Computed values

At the HSE06 level, Mn substituting for Ga paired with Sc substituting for Ga (Mn_Ga–Sc_Ga) in wurtzite GaN [P63mc] (charge +2, spin 1, about Cs symmetry, nucleus: Ga with 4 N at 1.92 to 2.04 Å, 3.21 Å from the atom with the most spin, mean of 2 alike) (remark: the isotropic part lacks core polarization) shows an isotropic ⁶⁹Ga hyperfine coupling a of 25.7 MHz and an axial ⁶⁹Ga hyperfine coupling b (A∥ = a + 2b) of 1.76 MHz.
At the r2SCAN level, Ag diffusion by exchange with a vacancy in NiSi2 [Fm-3m] (starting from Ag on Ni's site and a vacancy of Ni, whose lowest pair has Ag moved to Si's site, rich limits set by the pure elements or spontaneous vacancies, ignoring other compounds) (remark: this method missed its lab check; an upper bound; diffusion in real samples may be far faster) shows an activation energy of diffusion with equilibrium vacancies (Ni-rich) of 4.40 eV and an activation energy of diffusion with equilibrium vacancies (Si-rich) of 4.06 eV.
At the PBEsol on r2SCAN geometries level, In impurity in HfN [Fm-3m] (rich limits set by the pure elements or spontaneous vacancies, ignoring other compounds) (remark: not checked against measurements) shows an equilibrium activation energy of diffusion as an interstitial, from its most stable site (Hf-rich) of 11.23 eV and an equilibrium activation energy of diffusion as an interstitial, from its most stable site (N-rich) of 13.13 eV.
At the RPBE//rev-vdW-DF2 level, the reaction Ru(Cp)* + H* → Ru* + CpH* on Al-terminated RuAl(100) (remark: the saddle is only one stage's, and another may be higher; DFT didn't follow the whole path; the saddle is mainly another motion than the bond's breaking) shows an activation barrier from the separately adsorbed reactants of 2.61 eV.
According to r2SCAN, an O atom (bonded to 2 Ga and 2 Zn; to 2 Ga and 1 Zn without the defect; 2.35 Å from the defect) at an O vacancy (charge 0; the missing O was bonded to 1 Ga and 3 Zn; nearest metals Zn at 1.6 Å, Ga at 1.6 Å, Zn at 2.4 Å, Zn at 2.4 Å and Ga at 3.2 Å) in gallium zinc oxide (amorphous, 1 Ga per 5 Zn) (remark: not checked against measurements; a learned potential made the glass; with the core hole its sign may differ) has an initial-state O 1s binding-energy shift (relative to its element's mean in the defect-free film) of -0.02 eV and an initial-state O 1s binding-energy shift (relative to the same atom without the defect) of 0.07 eV.
According to r2SCAN + transition-state theory with a kT/h prefactor, V_O near the HfO2/GaN(0001) interface (2.5 Å into the amorphous HfO2 from interface 1, the Ga face, (0001), of GaN against HfO2, total charge +1, reaction: H in the O vacancy → the vacancy + H on a nearby anion) (remark: one path at one site in one model; not checked against measurements) has a log10 of the zero-point-corrected forward rate per second (at 125 °C) of -16.0 and a log10 of the zero-point-corrected forward rate per second (at 400 °C) of -4.0.
At the r2SCAN+rVV10 level, polar o-ZrO2 co-doped on the cation sublattice with Ge (3.12%) and Ce (3.12%) (stress-free, one quasi-random Zr30GeCeO64 cell, uniform polarization reversal through the tetragonal structure) (remark: not checked against measurements) shows a switching barrier of 18.7 meV per formula unit, an energy of the reversed state relative to the start, with the dopants left in place of -5.0 meV per formula unit and a spontaneous polarization (half the charge switched along c) of 47.4 μC/cm².
At the TASK on r2SCAN geometries level, c-Si (Fd-3m) at a substitutional In doping level of 3.9×10²⁰ cm⁻³ (atomic fraction 0.781%) (periodic array of neutral dopants, at the undoped r2SCAN lattice, no spin-orbit coupling) (remark: the same calculation in HSE06 missed its lab check) shows an optical effective mass (undoped host with as many holes in rigid bands) of 0.313 m_e and a unscreened plasma energy (undoped host with as many holes in rigid bands) of 1.31 eV.
According to r2SCAN-D4//ωB97X-D3(BJ), the protonolysis reaction Ga(CH3)3(g) + HBr(g) → Ga(CH3)2Br(g) + CH4(g) (remark: the same calculation in ωB97M-V missed its lab check on activation energies) has an activation enthalpy at 298 K (from separated reactants, singlet path) of -9.0 kJ/mol.
At the rev-vdW-DF2 level, the band of the rock of CH3 bonded to N (the 3rd highest in wavenumber of 3 such; one mode per cell) at the reacting site after the step SiMe3(NMe2) → SiMe3* + NMe2* on bare (111)-oriented Cu (0.9 nm² cell) (remark: not checked against measurements; the product may have lower forms) shows an infrared intensity (per cell, field normal to the surface) of 0.0 km/mol.
At the ωB97M-V//ωB97X-D3(BJ) level, the pre-reaction complex of the gas-phase insertion TiF4 + SiHCl → Ti(SiHClF)F3 (singlet) (remark: not checked against measurements) shows an enthalpy at 298 K relative to the separated reactants of -47.6 kJ/mol.
At the ωB97M-V//r2SCAN+rVV10 level, the reaction PH3(g) → PH2* + H* (dissociative adsorption; PH2 goes to the Ga atom and H to the As atom) at two bonded surface atoms (bare Ga and bare As) on clean GaAs(110), strained by −1.5% in its plane (1.31 nm² cell) (remark: not checked against measurements) shows an adsorption energy before reaction (negative if bound) of -0.77 eV and a reaction energy (from the separated reactants to the product) of -0.50 eV.
At the r2SCAN level, a Ga atom (bonded to 4 O; 3.85 Å from the defect) at interstitial H (charge +1; as a hydroxyl; nearest metals Zn at 2.5 Å, Ga at 2.5 Å, Ga at 2.5 Å, Ga at 2.6 Å and Zn at 2.8 Å) in gallium zinc oxide (amorphous, 1 Ga per 1 Zn) (remark: such values missed their lab check; a learned potential made the glass; includes a lasting rearrangement of the glass) shows a quadrupole coupling C_Q of ⁷¹Ga of 11.7 MHz and a field-gradient asymmetry η of 0.80.
According to r2SCAN ΔSCF on r2SCAN+rVV10 geometries, a C atom (bonded to H and 2 C; C-C 1.34 to 1.48 Å; one of 2 alike) of intact adsorbed aniline on bare Si(111), with adatoms and rest atoms (2×2) (coverage 0.65 per nm²) (remark: not checked against measurements; the real surface's full reconstruction is left out; less sure, as electrons probably drifted into a level that the hole pulls down) has a core-level C 1s binding-energy shift (relative to C bonded to H and 2 C in gaseous aniline, a mean over 2 such atoms) of -1.04 eV and a final-state (screening) part of the C 1s shift (relative to C bonded to H and 2 C in gaseous aniline, a mean over 2 such atoms) of -2.02 eV.
According to ωB97M-V//ωB97X-D3(BJ), the protonolysis reaction Co(CH2CHCH2)(CO)3(g) + HI(g) → CoI(CO)3(g) + CH3CHCH2(g) (remark: this method missed its lab check on transition metals' reaction enthalpies) has a reaction enthalpy at 298 K of -107.7 kJ/mol, a Gibbs energy of reaction at 100 °C and 1 bar of -133.2 kJ/mol, a Gibbs energy of reaction at 200 °C and 1 bar of -139.5 kJ/mol, a Gibbs energy of reaction at 300 °C and 1 bar of -145.6 kJ/mol and a Gibbs energy of reaction at 400 °C and 1 bar of -151.6 kJ/mol.
According to optB88-vdW on rev-vdW-DF2 geometries, an ordered monolayer of the carboxylic acid C19H38O2 (R-COOH → RCOO* + ½ H2, R = octadecyl) on bare CoSi2(111), ending in a Si-Co-Si trilayer (4.1 molecules per nm², 2 per cell) (remark: not checked against measurements; noisy by about 0.05 eV) has a work function of the uncoated surface of 5.32 eV.